Computed values

Compound & System & Theory & Remark & Result \\
\hline
NH$_{3}$ on the mixed aluminum/ruthenium-terminated RuAl (110) surface & - & r²SCAN+rVV10//rev-vdW-DF2 & the same calculation in rev-vdW-DF2 missed its lab check; the slab's lower magnetic state isn't used & binding energy to the surface (negative if bound) -1.17 eV \\
SiH$_{2}$I$_{2}$ on Si-terminated C54 TiSi$_{2}$(111) with preadsorbed CH$_{3}$CH(CH$_{3}$)O (4.4 nm⁻²) & surface cell area 1.36 nm² & r²SCAN+rVV10//rev-vdW-DF2 & the same calculation in rev-vdW-DF2 missed its lab check on clean surfaces; the surface itself rearranges; the layer rearranges into a lower form than its reference; an adsorbed state may be short-lived; the search may have missed a lower arrangement of the layer & binding energy to the surface (negative if bound) -0.36 eV \\
N$_{2}$(ads) on CH$_{2}$CHCH$_{2}$-precovered Ru(0001) with a CH$_{2}$CHCH$_{2}$ areal density of 2.9 × 10^14 cm⁻² & surface cell area 1.02 nm² & optB88-vdW//rev-vdW-DF2 & the same calculation in rev-vdW-DF2 missed its lab check on clean surfaces & binding energy to the surface (negative if bound) -0.76 eV; ΔE$_{ads}$ relative to the clean surface (positive = weaker adsorption) -0.03 eV \\
SiH4 adsorbed on Ir(211) precovered with 14.6 F per nm² & 1.09 nm² cell & r²SCAN+rVV10//rev-vdW-DF2 & the same calculation in rev-vdW-DF2 missed its lab check on clean surfaces; the layer rearranges into a lower form than its reference; it may split as it lands & binding energy to the surface (negative if bound) -1.26 eV \\
MoCl5 adsorbed on amorphous HfO2 with 6.7 F per nm² & coverage 0.84 per nm², intact & ωB97M-V//r²SCAN+rVV10 & not checked against measurements; partly dissociated, with a bond stretched by over 18%; one small patch, and a learned potential made the glass; the surface is metastable, as it has a lower form; a bond of the surface opens & ΔE$_{ads}$ (negative means binding) -2.09 eV \\
dicobalt hexacarbonyl tert-butylacetylene adsorbed on Si(111), with one Cl on each top Si atom & adsorbed as the whole molecule, 0.87 per square nanometre & rev-vdW-DF2//r²SCAN+rVV10 & not checked against measurements & ΔE$_{ads}$ (negative means binding) -0.65 eV \\
CpH adsorbed on Al-terminated NiAl(100) & - & optB88-vdW//rev-vdW-DF2 & the same calculation in rev-vdW-DF2 missed its lab check & binding energy to the surface (negative if bound) -2.77 eV; formation energy relative to CH$_{4}$(g) and H$_{2}$(g) 3.20 eV \\
W(NtBu)2(NMe2)2 adsorbed on bare Ta(110) & adsorbed as the whole molecule, 0.81 per square nanometre & rev-vdW-DF2 & the same calculation in r2SCAN+rVV10 missed its lab check; at best metastable, as a reacted form is lower in r2SCAN+rVV10 & ΔE$_{ads}$ (negative means binding) -4.33 eV \\
CoCp(CO)2 adsorbed on bare β-Ga2O3(010) & coverage 0.73 per nm², intact & rev-vdW-DF2//r²SCAN+rVV10 & not checked against measurements; the surface is metastable, as it has a lower form; a bond of the surface opens & ΔE$_{ads}$ (negative means binding) -2.34 eV \\
CH$_{2}$CO on the Ni/Si-terminated NiSi(010) surface (b < a < c setting) & - & r²SCAN+rVV10//rev-vdW-DF2 & the same calculation in rev-vdW-DF2 missed its lab check & binding energy to the surface (negative if bound) -2.95 eV; formation energy (gas-phase references: CH$_{4}$, H$_{2}$O, H$_{2}$) 1.34 eV \\
CH$_{4}$ on MgO(111) after fluorination, bearing 13.1 bridging F per square nanometre & adsorbed as the whole molecule, 1.09 per square nanometre & RPBE-D3//r²SCAN+rVV10 & not checked against measurements & ΔE$_{ads}$ (negative means binding) -0.14 eV \\
NF3 adsorbed on α-cristobalite SiO2(101) with 4.9 F per nm² & coverage 0.61 per nm², intact & ωB97M-V//r²SCAN+rVV10 & not checked against measurements & ΔE$_{ads}$ (negative means binding) -0.21 eV \\
WCl5 adsorbed on bare Pd(111) & coverage 0.95 per nm², intact & r²SCAN+rVV10 & this method missed its lab check & ΔE$_{ads}$ (negative means binding) -3.61 eV \\
chlorine adatom on Si-terminated PtSi(011) (lattice axes b < a < c) bearing 5.1 preadsorbed F atoms per square nanometre & surface cell area 1.58 nm² & rev-vdW-DF2 & this method missed its lab check on clean surfaces; the surface itself rearranges; the layer rearranges into a higher form than its reference, and a lower one may exist & binding energy to the surface (negative if bound) -2.84 eV; ΔE$_{ads}$ relative to the clean surface (positive = weaker adsorption) 0.98 eV \\
RhCl3 adsorbed on Rh(111) precovered with 23.8 B per nm² & 1.01 nm² cell & RPBE//rev-vdW-DF2 & the same calculation in rev-vdW-DF2 missed its lab check on clean surfaces; the surface itself rearranges; the layer rearranges into a lower form than its reference; an adsorbed state may be short-lived; it may split as it lands; the layer has a lower arrangement that the search missed & binding energy to the surface (negative if bound) -4.25 eV \\
Mo(N(CH3)2)4 adsorbed on Si-terminated tetragonal MoSi2(112) precovered with 4.8 I per nm² & surface cell area 1.65 nm² & rev-vdW-DF2 & this method missed its lab check on clean surfaces; includes a transfer of charge that depends on the cell, and is probably overstated & binding energy to the surface (negative if bound) -1.59 eV \\
WF6 adsorbed on GaN(10-10), with one OH on each top Ga and one H on each top N & coverage 1.01 per nm², intact & RPBE-D3//r²SCAN+rVV10 & not checked against measurements; at best metastable, as a reacted form is lower in r2SCAN+rVV10; a bond of the surface opens & ΔE$_{ads}$ (negative means binding) -0.73 eV \\
Al(iPr-amd)(C2H5)2 adsorbed on Al/Cu-terminated η2-CuAl(001) (axes b < c < a) & iPr-amd: N,N'-diisopropylacetamidinate & r²SCAN+rVV10//rev-vdW-DF2 & the same calculation in rev-vdW-DF2 missed its lab check; some starts fell apart, so it may be short-lived & binding energy to the surface (negative if bound) -1.31 eV; formation energy (reference phases: Al(s), CH$_{4}$(g), NH$_{3}$(g), H$_{2}$(g)) 8.09 eV \\
ClF$_{3}$ on the (101) face of fluorinated anatase TiO$_{2}$ with 5.2 terminal F and 5.2 bridging F per nm² & adsorbed as the whole molecule, 0.86 per square nanometre & RPBE-D3//r²SCAN+rVV10 & not checked against measurements & ΔE$_{ads}$ (negative means binding) -0.18 eV \\
O2 adsorbed on β-Si3N4(0001) with 6.0 Cl and 6.0 NH per nm² & coverage 0.67 per nm², intact & RPBE-D3//r²SCAN+rVV10 & not checked against measurements & ΔE$_{ads}$ (negative means binding) -0.08 eV \\
H2 adsorbed on Al-terminated γ-TiAl(110) precovered with 17.5 Al per nm² & 1.37 nm² cell & RPBE//rev-vdW-DF2 & the same calculation in rev-vdW-DF2 missed its lab check on clean surfaces; an adsorbed state may be short-lived & binding energy to the surface (negative if bound) 0.00 eV; ΔE$_{ads}$ relative to the clean surface (positive = weaker adsorption) 0.00 eV \\
RhCl(CO)$_{2}$ adsorbed on the Si-terminated (011) surface of MnP-type RhSi (axes b < a < c) with 20.2 Rh per nm² adsorbed beforehand & surface cell area 1.58 nm² & rev-vdW-DF2 & this method missed its lab check on clean surfaces; the surface itself rearranges; an adsorbed state may be short-lived; it may split as it lands & binding energy to the surface (negative if bound) -4.84 eV \\
CH2NH adsorbed on Al/Cu-terminated θ-CuAl2(101) & - & optB88-vdW//rev-vdW-DF2 & the same calculation in rev-vdW-DF2 missed its lab check & binding energy to the surface (negative if bound) -1.71 eV; formation energy (gas-phase references: CH$_{4}$, NH$_{3}$, H$_{2}$) 0.64 eV \\
Zr(CH3)2Cp2 adsorbed on Si-terminated ZrSi2(021) (axes c < a < b) & - & RPBE//rev-vdW-DF2 & the same calculation in rev-vdW-DF2 missed its lab check & binding energy to the surface (negative if bound) 0.08 eV; E$_{f}$ [reference phases: Zr(s), CH$_{4}$(g), H$_{2}$(g)] 12.68 eV \\
GaEt3 adsorbed on Ge(100)-(2×1), with one Cl on each dimer atom & adsorbed as the whole molecule, 0.78 per square nanometre & RPBE-D3//r²SCAN+rVV10 & not checked against measurements; at best metastable, as a reacted form is lower in r2SCAN+rVV10 & ΔE$_{ads}$ (negative means binding) -0.43 eV \\
RuF5 adsorbed on Ru/Si-terminated CsCl-type RuSi(110) precovered with 4.1 I per nm² & 0.97 nm² cell & rev-vdW-DF2 & this method missed its lab check on clean surfaces; the surface itself rearranges; an adsorbed state may be short-lived; it may split as it lands & binding energy to the surface (negative if bound) -3.01 eV; ΔE$_{ads}$ relative to the clean surface (positive = weaker adsorption) 1.14 eV \\